{"compound": "H-covered Si(001)-2×1", "system": "reaction Si2H6(g) + H* → Si2H5* + H2(g) (exchange with a surface group; the molecule's Si atom gives one of its own H atoms to the leaving group, and takes the surface's) at a surface Si atom, 2.36 nm² cell", "method": "transition-state theory on HSE06-D3(BJ)//r²SCAN+rVV10", "remark": "not checked against measurements", "log10 of the surface reaction rate constant in s⁻¹, starting from the adsorbed state, at 800 °C": 3.7, "log10 of the surface reaction rate constant in s⁻¹, starting from the adsorbed state, at 1000 °C": 5.4}
{"compound": "α-cristobalite SiO2(101) with 4.9 single silanols per nm²", "system": "reaction O-Mg(C5H5)* + H2O → O-Mg(OH)* + CpH (co-reactant's ligand exchange; following O-H* + MgCp2 → O-Mg(C5H5)* + CpH; the grafted Mg is bonded to one O and one OH of the surface), 1.63 nm² cell", "method": "transition-state theory on RPBE//r²SCAN+rVV10", "remark": "r2SCAN+rVV10 missed its lab check on barriers; the products lie above the transition state", "log10 of the surface reaction rate constant in s⁻¹, starting from the adsorbed state, at 400 °C": 10.4}
{"compound": "bare germanium (001) wafer surface, 2×1 reconstructed", "system": "reaction Si (second layer) + Ge (top layer) → Si (top layer) + Ge (second layer) (direct exchange between the top two layers; the two bonded atoms swap places directly, with no adatom or vacancy to help), in-plane supercell area 2.56 nm²", "method": "transition-state theory on RPBE//r²SCAN+rVV10", "remark": "not checked against measurements", "log k (base 10, s⁻¹), 300 °C": 1.2, "log k (base 10, s⁻¹), 400 °C": 3.1, "log k (base 10, s⁻¹), 500 °C": 4.4}